DFT results

LAK on r2SCAN geometries run on amorphous form of InGaZnO4, O atom (bonded to 3 In and 1 Ga; 3.47 Å from the defect) at an O vacancy holding two H (charge 0; as two H on metals; the missing O was bonded to 1 In, 1 Ga and 1 Zn; nearest metals Ga at 1.9 Å, Zn at 2.3 Å, In at 2.5 Å, Ga at 2.8 Å and Ga at 3.1 Å) (remark: such values missed their lab check; a learned potential made the glass; includes a lasting rearrangement of the glass; the sign means little, as η is near 1) finished: quadrupole coupling C_Q of ¹⁷O = -2.16 MHz